Q: What does rev-vdW-DF2 give for SiCHCH2(ads) on Cu(111)?
A: The shortest Si–Cu bond length between adsorbate and surface is 2.26 Å, the longest C-H bond length in the adsorbate is 1.10 Å, the C-C bond length of the adsorbed species is 1.34 Å and the d(C–Si) in the adsorbate is 1.85 Å.